Simulation summary

Task: estimate the rev-vdW-DF2 result for Li3Y [Fm-3m] (remark: without LO-TO splitting).
Answer: highest zone-center phonon frequency 320 cm⁻¹

Q: What does SevenNet-l3i5 (machine-learned potential) give for MnCoPd3Pt3 [Pmm2] (remark: without LO-TO splitting)?
A: The highest zone-center phonon frequency is 225 cm⁻¹.

Task: estimate the revPBE+D3 result for trigonal Se (remark: without LO-TO splitting).
Answer: highest zone-center phonon frequency 211 cm⁻¹
In the lab, it shows a highest zone-centre phonon of 237 cm⁻¹ (trigonal selenium, single crystal, A1, Raman).

Q: What does PET-OMat-S (machine-learned potential) give for AlYN2 [P3m1] (remark: without LO-TO splitting)?
A: The highest zone-center phonon frequency is 690 cm⁻¹.